First-principles data

* EtOH adsorbed on amorphous Ta2O5 with 4.7 OH per nm², coverage 0.79 per nm², intact: r2SCAN+rVV10 (remark: not checked against measurements; one small patch, and a learned potential made the glass; the surface is metastable, as it has a lower form) adsorption energy (negative if bound) -1.04 eV
* MoH2(EtCp)2 adsorbed on Mo(110) precovered with 9.1 H per nm², 1.75 nm² cell: RPBE//rev-vdW-DF2 (remark: the same calculation in rev-vdW-DF2 missed its lab check on clean surfaces; an adsorbate's ring lies on the surface, and has nearly left its metal) adsorption energy (negative if bound) -1.70 eV
* AlH(CH3)2 adsorbed on the mixed aluminum/cobalt-terminated (110) face of CoAl already covered with 6.6 CH3 species per square nanometer, slab cell with a surface area of 0.91 nm²: RPBE//rev-vdW-DF2 (remark: the same calculation in rev-vdW-DF2 missed its lab check on clean surfaces; the layer rearranges into a higher form than its reference, and a lower one may exist) adsorption energy (negative if bound) -0.40 eV
* AlMe2(OiPr) adsorbed on bare monoclinic HfO2(001), not dissociated, surface concentration 0.95E14 cm-2: r2SCAN+rVV10 (remark: not checked against measurements; counts from the monomer, though the vapour can be largely dimers; the surface is metastable, as it has a lower form; at best metastable, as a reacted form is lower in r2SCAN+rVV10; a bond of the surface opens) adsorption energy (negative if bound) -4.21 eV
* CH3 adsorbed on a (0001) ruthenium surface already carrying 5.9 CH3 per square nanometer, slab cell with a surface area of 1.02 nm²: rev-vdW-DF2 (remark: this method missed its lab check on clean surfaces) adsorption energy (negative if bound) -2.09 eV, change in adsorption energy from the clean surface (positive if weaker) 0.39 eV
* CH3 adsorbed on Al/Ir-terminated IrAl(110) precovered with 2.9 PF3 per nm², 1.02 nm² cell: RPBE//rev-vdW-DF2 (remark: the same calculation in rev-vdW-DF2 missed its lab check on clean surfaces) adsorption energy (negative if bound) -1.54 eV, change in adsorption energy from the clean surface (positive if weaker) 0.03 eV
* O3 adsorbed on Rh(100): RPBE//rev-vdW-DF2 (remark: the same calculation in rev-vdW-DF2 missed its lab check; a stray imaginary mode, so a lower structure may lie near; some starts fell apart, so it may be short-lived) adsorption energy (negative if bound) -2.12 eV, formation energy (against H2O(g) and H2(g)) 6.44 eV
* acetic acid adsorbed on GaN(10-10), with one F on each top Ga and one H on each top N, coverage 1.01 per nm², intact: rev-vdW-DF2//r2SCAN+rVV10 (remark: not checked against measurements) adsorption energy (negative if bound) -0.86 eV